DFT results

Ca2MgCu4Si3 [C222], titanium-for-calcium substitution (TiCa), 1 out of 6 / DFT-LDA (remark: doubtful: it includes the strain energy of another functional's geometry) / substitutional energy 1.09 eV
YZrN2 [P4/mmm], titanium-for-yttrium substitution (TiY), 1 out of 8 / HSE06 hybrid DFT / substitutional energy 0.39 eV
Pb2SnS2Se [P-3m1], antimony-for-selenium substitution (SbSe), 1 out of 4 / vdW-DF2 (remark: doubtful: it includes the strain energy of another functional's geometry) / substitutional energy 2.20 eV
Co4NiCu [P-6], zinc-for-copper substitution (ZnCu), 1 out of 6 / DFT (PBEsol) / substitutional energy -0.26 eV
chalcopyrite-type zinc tin phosphide, bromine-for-phosphorus substitution (BrP), 1 out of 16 / DFT (PBEsol) / substitutional energy 0.95 eV
Pd3B [Pnma], gold-for-palladium substitution (AuPd) (14-fold site), 1 out of 24 / r2SCAN meta-GGA / substitutional energy 0.57 eV
In2Ga4As3Sb3 [P31m], aluminum-for-indium substitution (AlIn), 1 out of 6 / r2SCAN+rVV10 (remark: doubtful: it includes the strain energy of another functional's geometry) / substitutional energy -0.22 eV
MgAl2GeN4 [Pm], arsenic-for-nitrogen substitution (AsN) (next to 1 Al, 1 Ge and 2 Mg), 1 out of 16 / r2SCAN meta-GGA (remark: doubtful) / substitutional energy 4.89 eV